Crystal  Case  Theory  Remark  Gain in integrated IR intensity per cell, taken as that of one line of matching height [km/mol]
Ru(0001) with hcp-site O at one-quarter-monolayer coverage in a (2×2) arrangement  gain peak (mostly the antisymmetric C-H stretch of CH3 bonded to Pt; the lower in wavenumber of 2 such) in the infrared difference spectrum (after less before, reacting groups only, field normal to the surface, 20 cm-1 line width) of the step Pt(MeCp)Me3 → C9H15Pt* + H* (Pt(MeCp)Me3 dissociates at a C-H bond of the ring's methyl), 1.0 nm² cell  r2SCAN+rVV10  not checked against measurements; the product may have lower forms  15
InAs(110), clean surface  gain peak (mostly the umbrella of CH3 bonded to N) in the infrared difference spectrum (after less before, reacting groups only, field normal to the surface, 20 cm-1 line width) of the step SiMe3(NMe2) → SiMe3* + NMe2*, 1.6 nm² cell  r2SCAN+rVV10  not checked against measurements; the product may have lower forms  7.5